DFT results

[r2SCAN] praseodymium zirconate (space group Fd3̄m, #227), (110) surface: surface energy = 1.40 J/m2
[r²SCAN+rVV10] MgGeAs2 (space group I-42d), (001) surface: surface energy = 0.93 J/m2
[r²SCAN+rVV10] velikite (Cu₂HgSnS₄), (112) surface: surface energy = 0.58 J/m2
[r2SCAN] NdMn2Si2 (space group I4/mmm), (103) surface: surface energy = 1.24 J/m2